Calculated properties

Rh₃Mg in Pm3̄m, no. 221 / r2SCAN / energy of formation -0.20 eV/atom